crystal  theory  remark  Em(Ni_i) along [310], interstitial or interstitialcy [eV]  Em(Ni_i) along [-130], interstitial or interstitialcy [eV]
Ni diffusion along the Σ5 (001) twist grain boundary in fcc Cu  DFT (PBEsol)  the same calculation in r2SCAN missed its lab check; may depend on the cell's width  0.32  0.32